Computed values

ScCpCl adsorbed on Sc/Si-terminated ScSi(010) (axes c < a < b) by rev-vdW-DF2 (remark: the program warned about an electronic state) => Bader charge on the adsorbate (net) -0.32 e, ΔΦ_ads at an area of 1.16 nm² per adsorbate 0.26 eV, largest harmonic frequency of the adsorbed species 3138 1/cm
CH2NCH2 on the Si-terminated PtSi(011) surface (axes b < a < c) by rev-vdW-DF2 => Bader charge on the adsorbate (net) -0.79 e, ΔΦ_ads at an area of 1.58 nm² per adsorbate -0.83 eV, largest harmonic frequency of the adsorbed species 3136 1/cm
ZrI2 adsorbed on Si-terminated ZrSi2(021) (axes c < a < b) by rev-vdW-DF2 => Bader charge on the adsorbate (net) 0.38 e, ΔΦ_ads at an area of 0.92 nm² per adsorbate -0.12 eV, largest harmonic frequency of the adsorbed species 213 1/cm
CF3C(O)2CHCO on Cu(111) by rev-vdW-DF2 => Bader charge on the adsorbate (net) -1.21 e, ΔΦ_ads at an area of 1.41 nm² per adsorbate 0.25 eV, largest harmonic frequency of the adsorbed species 3118 1/cm
Ir(CH3)(CO)3 adsorbed on Al/Ir-terminated IrAl(110) by rev-vdW-DF2 (remark: some starts fell apart, so it may be short-lived) => Bader charge on the adsorbate (net) -0.83 e, ΔΦ_ads at an area of 1.02 nm² per adsorbate 0.14 eV, largest harmonic frequency of the adsorbed species 3036 1/cm
SiF adsorbed on Ru/Si-terminated CsCl-type RuSi(110) by rev-vdW-DF2 => Bader charge on the adsorbate (net) 0.46 e, ΔΦ_ads at an area of 0.97 nm² per adsorbate 0.09 eV, largest harmonic frequency of the adsorbed species 878 1/cm
Si2H6/a-Al2O3 with 7.2 surface OH groups per nm², non-dissociative adsorption, θ = 0.90 nm⁻² by r2SCAN+rVV10 (remark: one small patch, and a learned potential made the glass; the surface is metastable, as it has a lower form; some Bader basins are ill defined) => Bader charge on the adsorbate (net, positive for electron loss) 0.01 e
TaCl5/Ru(0001), clean surface, non-dissociative adsorption, θ = 0.99 nm⁻² by r2SCAN+rVV10 => Bader charge on the adsorbate (net, positive for electron loss) -0.68 e, work function change upon adsorption 0.31 eV